Calculated properties

Q: What does r²SCAN+D4 give for a sheet of Te2Se (R3m) (1 layer) (remark: doubtful)?
A: The IP is 5.85 eV.

Q: What does SG4 give for rhombohedral ordered In$_{0.2}$Al$_{0.8}$As$_{0.8}$Sb$_{0.2}$(11$\bar{2}$0) surface (R3m) (4.1 Å thick film)?
A: The IP is 5.35 eV.